## aluminum oxyhydroxide (AlO(OH)) in No. 19
r2SCAN meta-GGA results
theoretical smallest direct gap: 7.01 eV

## Hg₄CdO₅ in No. 44
HSE06+D3 results
theoretical smallest direct gap: 1.99 eV
mass density: 10.80 g/cm³
ΔE vs. competing phases: 43 meV/atom

## CoVO₄ in No. 109
r2SCAN+U+rVV10 results
theoretical smallest direct gap: 1.36 eV

## TlFeCl4 in R3
r2SCAN+U+rVV10 results
theoretical smallest direct gap: 1.64 eV

## Bi₃Te₃BrCl₂ in No. 185
HSE06 hybrid DFT results
theoretical smallest direct gap: 1.79 eV

## MgAl₂Te₄ in No. 82
HSE06 hybrid DFT results
theoretical smallest direct gap: 2.98 eV

## Li₂CrMoS₄ in No. 13
HSE06 hybrid DFT results
theoretical smallest direct gap: 2.02 eV

## Cs₂PbCdF₆ in No. 225
HSE06 hybrid DFT results
theoretical smallest direct gap: 5.99 eV

## ZnCP₂ in No. 122
HSE06 hybrid DFT results
theoretical smallest direct gap: 1.64 eV

## Na₂Zn₃Te₄ in No. 72
HSE06 hybrid DFT results
theoretical smallest direct gap: 1.86 eV

## KMn2O4 in P21/m
r2SCAN+U results
theoretical smallest direct gap: 1.41 eV

## LaBiIrO₆ in No. 2
r2SCAN meta-GGA results
theoretical smallest direct gap: 0.85 eV